Simulation summary

crystal  symmetry  system  functional  result
sodium scandium indium chloride Na2ScInCl6  R3  -  AK13  mean electronic relative permittivity 2.817; long-wavelength refractive index (mean over directions) 1.679; birefringence (extraordinary less ordinary index) 0.001
Y4As3Sb  Cmmm  -  MN12-L  calculated band gap 0.00 eV
Ni5Al3  Cmmm  +1% biaxial strain in the (010) plane  DFT (PBEsol)  volume 11.4 Å³/atom
ordered Ga0.25Al0.75As0.75Sb0.25  P3m1  +2.4% biaxial strain parallel to (0001), zero out-of-plane strain  PET-MAD-S 1.6 (machine-learned potential)  energy relative to the unstrained cell 12.94 meV/atom; mean in-plane stress, positive in tension 3.367 GPa